formula & system & theory & remark & quadrupole coupling C_Q of ¹⁷O [MHz] \\
\hline
low-density a-InGaZnO$_4$ (ρ = 5.53 g/cm³) & O atom (bonded to 2 In and 1 Ga; 3.34 Å from the defect) at an O vacancy holding two H (charge +2; as one H on metal and a hydroxyl; the missing O was bonded to 1 In and 2 Ga; nearest metals Ga at 1.7 Å, In at 2.2 Å, Ga at 2.5 Å, Zn at 3.0 Å and Ga at 3.5 Å) & HSE06 on r2SCAN geometries & such values missed their lab check; a learned potential made the glass & 4.64 \\